{"compound": "monoclinic GaScAl2B2N6", "space_group": "#8", "method": "PBE", "avg. distance from Al to its 4 NNs [Å]": 1.907, "avg. distance from Sc to its 4 NNs [Å]": 2.054}
{"compound": "MgAg", "space_group": "R-3m", "system": "(10-10) surface, 6.1 Å film", "method": "PBEsol", "calculated band gap E_g [eV]": 0.00, "observed": "bulk MgAg (Pm-3m): band gap 0 eV (metallic, no gap)"}
{"compound": "tetragonal K2MgNiF6", "space_group": "#123", "method": "LDA", "remark": "doubtful: it includes the strain energy of another functional's geometry", "E_mix (ref. KNiF3 and KMgF3, both Pm-3m) [meV per atom]": -2.377}
{"compound": "trigonal Hg2SSe", "space_group": "#156", "system": "Sb at the S position (site 1 of 2), 1 in 8", "method": "PBEsol", "calculated ε(lowest unoccupied) − ε(highest occupied) [eV]": 0.000}
{"compound": "monoclinic Cd4SSe3", "space_group": "#6", "system": "As at the Se position (site 3 of 3), 8.33% As", "method": "PBEsol", "unit cell dimension a [Å]": 6.964, "unit-cell parameter b [Å]": 4.205, "cell length c [Å]": 7.395, "average distance from the dopant site to its 4 nearest neighbors [Å]": 2.572, "per-atom volume change ΔV/V_0 [%]": -0.196}
{"compound": "HgZnSSe", "space_group": "R3m", "system": "neutral Hg-on-S antisite, 28-atom cell", "method": "PBEsol", "average nearest-neighbor outward relaxation at the defect site [Å]": 0.159, "maximum host-atom displacement Δr_max [Å]": 1.467}
{"compound": "Sb4Se2STe3", "space_group": "Cm", "method": "PET-OMat-S (machine-learned potential)", "volume per atom [A^3/atom]": 31.3}
{"compound": "zinc-blende gallium monoarsenide", "space_group": "#216", "method": "PET-OMat-S+D3(BJ) (machine-learned potential)", "bulk modulus B_0 [GPa]": 66, "observed": "bulk modulus 75.5 GPa"}